Calculated properties

Crystal & Space group & Method & Calculated band gap [eV] \\
\hline
Ba2 Ca1 Cu2 O6 Zn1 & P4/mmm & HSE & 2.22 \\
Cu4 F7 Tl1 & Immm & HSE & 0.00 \\
Ca2 Fe1 O4 & I4$_{1}$/acd & HSE & 0.00 \\
C8H8AgN3O3 & P-1 & HSE & 3.81 \\
Ce1 O6 Sr2 U1 & P2$_{1}$/c & HSE & 2.82 \\
Sc6 Sn1 Te5 & C2/m & HSE & 0.00 \\
RbNp2S4 & P2/m & HSE & 0.64 \\
Ge1 Pt2 Sn1 Sr1 & P4/nmm & r²SCAN & 0.00 \\
I6 Mn1 Zr1 & P$\bar{3}$1c & r2SCAN+U+rVV10 & 1.86 \\
Na2Sr3Cl8 & C2/m & HSE & 6.53 \\
AgTeF5 & Pnma & HSE & 5.34 \\
RbVP$_{2}$O$_{7}$ (rubidium vanadium(III) diphosphate) & P2$_{1}$/c & HSE & 3.20 \\